Computed values

* CuSiY2 [Amm2, #38]: r2SCAN minimum copper–silicon bond distance d_min 2.50 Å, minimum yttrium–silicon bond distance d_min 2.97 Å, minimum yttrium–copper bond distance d_min 2.99 Å